Simulation summary

An In atom (bonded to 3 Ru of the surface) of reacted InCl3 (split into In (on Ru) and 3 × Cl (on Ru)) on (0001) face of ruthenium with 25% of its hcp hollows filled by oxygen in a 2×2 superstructure (coverage 0.99 per nm²) was studied in PBEsol ΔSCF on r2SCAN+rVV10 geometries (remark: its lab check passed, but had no case like this; its calibration, in a metal, may not carry over; other products may be lower), where its indium 3d5/2 electron binding energy below the Fermi level after calibration against a single experimental peak equals 443.92 eV.

A surface In atom (bonded to 5 O; 0.9 Å below the surface's top heavy atom; one of 12 alike) of bare bixbyite In2O3(111) was studied in PBEsol ΔSCF on r2SCAN+rVV10 geometries (remark: its calibration, in a metal, may not carry over), where its In 3d5/2 BE (vs. E<sub>vac</sub>, one-point calibration to experiment) equals 449.50 eV.

A surface In atom (bonded to 5 O; 4.1 Å below the adsorbate-free surface's top heavy atom; one of 2 alike) beside the adsorbed product of the step O-H* + O-Mg(C5H5)* → (O)2Mg* + CpH (earlier: MgCp2 binds at O-H and loses Cp as CpH) on amorphous InGaZnO4 with 6.9 OH per nm² (coverage 0.86 per nm²) was studied in HSE06 ΔSCF on r2SCAN+rVV10 geometries (remark: its lab check passed, but had no case like this; one small patch, and a learned potential made the glass; the surface is metastable, as it has a lower form; its calibration, in a metal, may not carry over; the product may have lower forms), where its In 3d5/2 core-level binding energy (CLBE, from the surface's pre-adsorption vacuum level, aligned to one measured peak) equals 449.03 eV.